At the HSE06 level, Pd₃Si₂ (R3̄m, No. 166) shows a DOS within ~0.2 eV of E_F of 0.306 states/eV per atom. According to LDA, MgCuZn2 (Cmmm) (remark: doubtful: it includes the strain energy of another functional's geometry) has an E_form of -0.05 eV atom⁻¹. At the PET-OMAD-S (machine-learned potential) level, AlAsBiGa (P3m1, No. 156) shows an arithmetic mean of the Voigt and Reuss shear moduli of 19.97 GPa, a Young's modulus E in the Hill approximation of 52.70 GPa, a stiffness matrix element C11 of 81.21 GPa, a stiffness matrix element C12 of 39.48 GPa, a stiffness matrix element C13 of 23.67 GPa and a stiffness matrix element C33 of 102.5 GPa. According to PBEsol, Cr2In (I4/mmm) has an incompressibility of 176 GPa. According to PBEsol, KOsF6 (R-3m) has an E_form of -2.16 eV atom⁻¹. At the r2SCAN level, GaIn₄LuN₆ (C2/m, No. 12) shows an atomic volume of 12.3 A^3/atom. At the r2SCAN level, Al₂BaSe₆Si (P1, No. 1) shows a maximum zone-centre phonon frequency ω_max of the modelled cell of 439.2 cm⁻¹. At the r2SCAN level, Na₂PRb (Fm3̄m, No. 225) shows an orientationally averaged effective hole mass (harmonic average) of 0.394 m_e.